Calculations on the oxidative addition reaction CuCl + N2H4 → Cu(NH2)2Cl in the gas phase with ωB97X-D3(BJ) (remark: spin-contaminated) yield a N-N distance (broken bond, in the product) of 3.54 Å, a N-N Mayer bond order (broken bond, in the product) of 0.05, a Cu-N distance (shorter new bond in the product) of 1.80 Å, a Cu-N Mayer bond order (shorter new bond in the product) of 1.06, a Cu-N distance (longer new bond in the product) of 1.92 Å and a Cu-N Mayer bond order (longer new bond in the product) of 0.59.
Calculations on the reactant complex (RC) of the oxidative addition CuCl(g) + N2H4(g) → Cu(NH2)2Cl(g) (total electron spin 0) with ωB97X-D3(BJ) yield a N-N distance (bond that the reaction breaks) of 1.43 Å, a N-N Mayer bond order (bond that the reaction breaks) of 1.06, a Cu-N distance (shorter bond that the reaction forms) of 1.96 Å, a Cu-N Mayer bond order (shorter bond that the reaction forms) of 0.53, a Cu-N distance (longer bond that the reaction forms) of 2.86 Å and a Cu-N Mayer bond order (longer bond that the reaction forms) of 0.00.
Calculations on the transition state of the gas-phase oxidative addition Ir(acac)(CO)2 + N2H4 → Ir(acac)(NH2)2(CO)2 (singlet path; acac: acetylacetonate) with ωB97X-D3(BJ) (remark: spin-contaminated) yield a N-N distance (breaking bond) of 2.06 Å, a N-N Mayer bond order (breaking bond) of 0.55, a Ir-N distance (shorter forming bond) of 1.99 Å, a Ir-N Mayer bond order (shorter forming bond) of 0.82, a Ir-N distance (longer forming bond) of 2.22 Å and a Ir-N Mayer bond order (longer forming bond) of 0.51.
With ωB97X-D3(BJ), we obtain for the reactant complex of the gas-phase oxidative addition Ir(acac)(CO) + N2H4 → Ir(acac)(NH2)2(CO) (singlet; acac: acetylacetonate) a N-N distance (bond that the reaction breaks) of 1.46 Å, a N-N Mayer bond order (bond that the reaction breaks) of 1.05, a Ir-N distance (shorter bond that the reaction forms) of 2.06 Å, a Ir-N Mayer bond order (shorter bond that the reaction forms) of 0.67, a Ir-N distance (longer bond that the reaction forms) of 3.00 Å and a Ir-N Mayer bond order (longer bond that the reaction forms) of 0.04.